Simulation summary

When 4H-ZnS (space group P63mc) (started as P63mc) is calculated with MACE-MPA-0 (machine-learned potential), the energy relative to the Cm structure is 0.61 meV/atom.